First-principles data

C on O's site with added H near the interface of amorphous Al2O3 on amorphous InGa3Zn2O8, 1.0 Å into the amorphous InGa3Zn2O8 from interface 1
functional: HSE06
remark: one site in one model; includes a wider rearrangement of the stack; the passivant doesn't stay bonded at the defect; its depth differs with its charge; not checked against measurements
binding energy (positive if bound) relative to a free H atom (charge +2 before and after): 2.72 eV

As vacancy with added H near the interface of Al₂O₃ on cation-terminated In₀.₅Ga₀.₅As(001), 2.0 Å deep in In₀.₅Ga₀.₅As, from interface 1 at its cation-terminated top (001) face bordering Al₂O₃
functional: HSE06
remark: one site in one model; the passivant doesn't stay bonded at the defect; includes a wider rearrangement of the stack; its depth differs with its charge; not checked against measurements
binding energy (positive if bound) relative to a free H atom (charge +2 before and after): 3.36 eV

an N dangling bond (backed by three Ga) with added H near the interface of Si3N4 on the polar faces of GaN, 1.1 Å into the GaN from interface 2, the N face, (000-1), of GaN against Si3N4
functional: HISS
remark: one site in one model; a lower structure may be missing; not checked against measurements
binding energy (positive if bound) relative to a free H atom (charge 0 before and after): 4.91 eV
binding energy (positive if bound) relative to a free H atom (Fermi level at the VBM of GaN): 4.91 eV
binding energy (positive if bound) relative to a free H atom (Fermi level at mid-gap of GaN): 4.75 eV
binding energy (positive if bound) relative to a free H atom (Fermi level at the CBM of GaN): 2.72 eV

complex of added H and an N dangling bond (two Si nearest neighbors) in the vicinity of the Si₃N₄/Si(001) interface, at a depth of 0.6 Å in the Si from interface 1
functional: HSE06
remark: one site in one model; a lower structure may be missing; this method missed its lab check
binding energy (positive if bound) relative to a free H atom (charge 0 before and after): 4.09 eV
binding energy (positive if bound) relative to a free H atom (Fermi level at the VBM of Si): 4.09 eV
binding energy (positive if bound) relative to a free H atom (Fermi level at mid-gap of Si): 3.80 eV
binding energy (positive if bound) relative to a free H atom (Fermi level at the CBM of Si): 3.24 eV

Si-site C complexed with H in the vicinity of the interface between SiO₂ and basal-plane 4H-SiC, 1.4 Å from the SiO₂/4H-SiC(000-1) C-face interface (interface 2), on the 4H-SiC side
functional: HSE06
remark: one site in one model; includes a wider rearrangement of the stack; its depth differs with its charge; not checked against measurements
binding energy (positive if bound) relative to a free H atom (charge +2 before and after): 1.80 eV
binding energy (positive if bound) relative to a free H atom (Fermi level at the VBM of 4H-SiC): 2.94 eV

C on O's site with added H near the interface of amorphous HfO2 on amorphous InGaZnO4, 3.7 Å into the amorphous InGaZnO4 from interface 2
functional: HISS
remark: one site in one model; includes a wider rearrangement of the stack; an unsure charge correction; the passivant doesn't stay bonded at the defect; its depth differs with its charge; not checked against measurements
binding energy (positive if bound) relative to a free H atom (charge +5 before and after): 4.35 eV
binding energy (positive if bound) relative to a free H atom (Fermi level at the VBM of amorphous InGaZnO4): 5.57 eV
binding energy (positive if bound) relative to a free H atom (Fermi level at mid-gap of amorphous InGaZnO4): 3.80 eV
binding energy (positive if bound) relative to a free H atom (Fermi level at the CBM of amorphous InGaZnO4): 2.23 eV

P on Si's site with added H near the interface of SiO2 on Si(001), 2.7 Å into the Si from interface 1
functional: HSE06
remark: one site in one model; includes a wider rearrangement of the stack; not checked against measurements
binding energy (positive if bound) relative to a free H atom (charge 0 before and after): 3.03 eV
binding energy (positive if bound) relative to a free H atom (Fermi level at the VBM of Si): 2.43 eV
binding energy (positive if bound) relative to a free H atom (Fermi level at mid-gap of Si): 3.00 eV
binding energy (positive if bound) relative to a free H atom (Fermi level at the CBM of Si): 3.03 eV

C on O's site with added H near the interface of amorphous SiO2 on β-Ga2O3(-201), 3.2 Å inside β-phase Ga₂O₃ from interface #1
functional: r²SCAN
remark: one site in one model; not checked against measurements
binding energy (positive if bound) relative to a free H atom (charge +1 before and after): 3.58 eV
binding energy (positive if bound) relative to a free H atom (charge 0 before and after): 3.53 eV

N_O-H complex near the a-HfO₂/a-In₃GaZn₂O₈ interface, within non-crystalline In₃GaZn₂O₈, 0.5 Å from interface no. 1
functional: r²SCAN
remark: one site in one model; the passivant doesn't stay bonded at the defect; not checked against measurements
binding energy (positive if bound) relative to a free H atom (charge +1 before and after): 4.03 eV

an O vacancy with added H near the interface of HfO2 on GaN(0001), 0.8 Å into the amorphous HfO2 from interface 1, the Ga face, (0001), of GaN against HfO2
functional: r²SCAN
remark: one site in one model; includes a wider rearrangement of the stack; a lower structure may be missing; the passivant doesn't stay bonded at the defect; not checked against measurements
binding energy (positive if bound) relative to a free H atom (charge +2 before and after): 2.49 eV
binding energy (positive if bound) relative to a free H atom (Fermi level at the VBM of GaN): 3.89 eV

F on N's site with added H near the interface of Al2O3 on GaN(0001), d = 0.4 Å into GaN, interface 1: Ga-polar GaN(0001)/Al₂O₃
functional: HISS
remark: one site in one model; not checked against measurements
binding energy (positive if bound) relative to a free H atom (charge +2 before and after): 1.14 eV
binding energy (positive if bound) relative to a free H atom (charge +1 before and after): 3.06 eV
binding energy (positive if bound) relative to a free H atom (Fermi level at the VBM of GaN): 3.91 eV
binding energy (positive if bound) relative to a free H atom (Fermi level at mid-gap of GaN): 2.01 eV

an O vacancy with added H near the interface of amorphous SiO2 on amorphous InGaZnO4 (model 2), 3.2 Å into the amorphous InGaZnO4 from interface 1
functional: HSE06
remark: one site in one model; the defect moves or rebonds away from this site; an unsure charge correction; a lower structure may be missing; the passivant doesn't stay bonded at the defect; includes a wider rearrangement of the stack; not checked against measurements
binding energy (positive if bound) relative to a free H atom (charge +2 before and after): 1.17 eV
binding energy (positive if bound) relative to a free H atom (Fermi level at the VBM of amorphous InGaZnO4): 5.18 eV
binding energy (positive if bound) relative to a free H atom (Fermi level at mid-gap of amorphous InGaZnO4): 3.87 eV
binding energy (positive if bound) relative to a free H atom (Fermi level at the CBM of amorphous InGaZnO4): 2.56 eV

N on Si's site with added H near the interface of SiO2 on Si0.75Ge0.25(001) strained to Si, d_int = 3.8 Å (in Si₀.₇₅Ge₀.₂₅, from interface #1)
functional: r²SCAN
remark: one site in one model; not checked against measurements
binding energy (positive if bound) relative to a free H atom (charge -1 before and after): 2.30 eV

O dangling bond (backed by one Si) with added H near the interface of SiO2 on Si0.5Ge0.5(001) strained to Si, within non-crystalline SiO₂, 5.5 Å from interface no. 1
functional: r²SCAN
remark: one site in one model; a lower structure may be missing; the same calculation in HSE06 missed its lab check
binding energy (positive if bound) relative to a free H atom (Fermi level at the VBM of Si0.5Ge0.5): 4.47 eV
binding energy (positive if bound) relative to a free H atom (Fermi level at mid-gap of Si0.5Ge0.5): 4.26 eV
binding energy (positive if bound) relative to a free H atom (Fermi level at the CBM of Si0.5Ge0.5): 4.05 eV

C on O's site with added H near the interface of amorphous Al2O3 on bixbyite In2O3(001), 2.5 Å into the bixbyite In2O3 from interface 1
functional: HISS
remark: one site in one model; includes a wider rearrangement of the stack; the passivant doesn't stay bonded at the defect; its depth differs with its charge; not checked against measurements
binding energy (positive if bound) relative to a free H atom (charge +4 before and after): 1.49 eV
binding energy (positive if bound) relative to a free H atom (charge +3 before and after): 4.29 eV